Simulation summary

At the r²SCAN+rVV10 level, the reaction [C5H7O2]* + Mo(NtBu)2(NMe2)2 → NMe2* + [C5H7O2]Mo(NtBu)2(NMe2)* (Mo(NtBu)2(NMe2)2 = bis(tert-butylimido)bis(dimethylamido)molybdenum) at a full inhibitor layer of acetylacetone (enol) (bound by Hacac + OH* → C5H7O2* + H2O; 3.6 per nm²), less one molecule per cell, on amorphous Al2O3 with 7.2 OH per nm² (1.11 nm² cell) (remark: one patch of a glass that a learned potential made; the slab has a lower form) shows a reacting Mo-O distance at the transition state of 3.66 Å, a reacting N-Al distance at the transition state of 2.56 Å, a reacting Mo-N distance at the transition state of 2.09 Å and a reacting O-Al distance at the transition state of 1.88 Å. According to HSE06 on r²SCAN geometries, the (11-20) prismatic stacking fault in hexagonal zinc oxide (ZnO) (P6_3mc) (displacement vector 1/2[1-101], one fault every 31 Å) (remark: not checked against measurements; a shift away from the gap comes only from the repetition) has a theoretical decrease in band gap of 0.007 eV, a valence band edge shift with respect to the perfect crystal of 0.021 eV and a conduction band minimum relative to that of the pristine bulk of 0.014 eV. According to ωB97M-V//r²SCAN+rVV10, the reaction O-H* + Ru(EtCp)2 → O-Ru(EtCp)* + EtCpH (Ru(EtCp)2 = bis(ethylcyclopentadienyl)ruthenium) at a full inhibitor layer of (3-aminopropyl)triethoxysilane (bound by APTES + H* → SiC7H18NO2* + C2H6O; 1.4 per nm²) on amorphous SiO2 with 4.1 OH per nm² (1.45 nm² cell) (remark: not checked against measurements; an unconfirmed saddle; one patch of a glass that a learned potential made; the slab has a lower form) has a TS energy relative to separated reactants of 1.90 eV and an activation barrier relative to the adsorbed state of 2.89 eV. At the PBE0-D3(BJ)//ωB97X-D3(BJ) level, the gas-phase dissociative ionization e⁻ + HfH(NMe2) → HfH + NMe2⁺ + 2 e⁻ (remark: not checked against measurements; the spin-orbit correction may lower a closed shell slightly too much; a ground state's spin is unsure; the ion is taken intact, though it has a lower isomer) shows a thermodynamic threshold energy at 0 K of 12.76 eV. According to B2GP-PLYP-D3(BJ)//ωB97X-D3(BJ), the gas-phase dissociative electron attachment e⁻ + TaF5(NMe3) → TaF5⁻ + NMe3 (remark: not checked against measurements) has a thermodynamic threshold energy at 0 K of 0.45 eV. At the r²SCAN+rVV10 level, the band of the antisymmetric C-H stretch of CH3 bonded to Si (2 modes per cell) at the reacting site before the step Cl* + SiMe3* → SiMe3Cl (earlier: SiMe3Cl dissociates at its bond to Cl) on bare ruthenium (0001) substrate (cell area 1.0 nm²) shows a ⟨d⟩ of the stretching bonds of 1.094 Å and an axial component of the bond's Cartesian interatomic force constant of 30.3 eV/Å². According to r²SCAN + Landauer transport, the bcc Mo(110) / MnP-type PtSi(010) junction (sequence from the lowest layer up, 14:3 near-coincidence of surface cells, strains within 2.1%, 6° rotation between one crystal's close-packed rows and the next's) (remark: this method missed its lab check on sharp joins of pure metals; an idealized interface) has a Sharvin-corrected specific resistance of 2.43 fΩ m², an average reflection probability R for electrons incident from the lower Mo side of 78.4 %, a mean electron reflection probability for incidence from the upper PtSi of 41.7 % and a Landauer conductance per unit area of 0.2466 ×10¹⁵ S/m². At the HSE06 on r²SCAN+rVV10 geometries level, the perovskite polymorph of BaZrO3 (I4/mcm film in (001) orientation, strained -2% along both in-plane directions) (remark: not checked against measurements) shows a theoretical electronic band gap of 4.84 eV. At the optB88-vdW//rev-vdW-DF2 level, the surface reaction SiCl3I* → SiCl2I* + Cl* on the Si-terminated IrSi(011) surface (axes b < a < c) (remark: the same calculation in rev-vdW-DF2 missed its lab check; further bonds break past the saddle) shows an ETS − EIS, with the adsorbed reactant as initial state of 0.61 eV and a saddle-point energy with respect to the gaseous reactant of -0.09 eV. According to PBEsol on r²SCAN+rVV10 geometries, a free-standing (100) slab of polar orthorhombic (Pca21) ZrO2 with 6 cation layers (polar axis c, 1×2 cell, bare, doped with 2 N for O and 1 O vacancy per 51 Å² cell, dopants in the second cation layer) (remark: not checked against measurements; the doped film is only metastable) has a ΔE_sol (reactant NH3, product H2O) of 2.670 eV per N and an E_vac offset change vs. undoped film (dopant-side face − far face) of 0.15 eV. According to HSE06 on r²SCAN geometries, an O atom (bonded to 4 In; 3.28 Å from the defect) at an O vacancy (charge +2; the missing O was bonded to 1 In, 1 Ga and 2 Zn; nearest metals Zn at 2.2 Å, Zn at 2.4 Å, In at 2.4 Å, Ga at 3.0 Å and In at 3.6 Å) in amorphous InGaZnO4 (a-InGaZnO4) (remark: such values missed their lab check; a learned potential made the glass; includes a lasting rearrangement of the glass) has an electric quadrupole coupling constant C_Q of the O-17 nucleus of -2.61 MHz. At the PBEsol on r²SCAN geometries level, an extra Bi atom in OSG (SiCOH) in which one quarter of the bridges are CH2 (EF = Eg/2 above the VBM) (remark: not checked against measurements; the glass is a bond-switching model) shows a lowest-energy charge state of 0.00 e.